Simulation summary

| crystal | space group | functional | result |
|---|---|---|---|
| CaMn₄Sn₆ | I4̄2m, no. 121 | r²SCAN | 3d-projected local density of states at the Fermi level per eV per calcium atom 0.25; 3d-projected local density of states at the Fermi level per eV per manganese atom 0.63; 5s-projected local density of states at the Fermi level per eV per tin atom 0.047; 5p-projected local density of states at the Fermi level per eV per tin atom 0.26 |
| SrCa₂SnO | P4/mmm, no. 123 | r²SCAN | 4d-projected local density of states at the Fermi level per eV per strontium atom 0.004; 3d-projected local density of states at the Fermi level per eV per calcium atom 0.004; 5s-projected local density of states at the Fermi level per eV per tin atom 0.00; 5p-projected local density of states at the Fermi level per eV per tin atom 0.011; 2p-projected local density of states at the Fermi level per eV per oxygen atom 0.00 |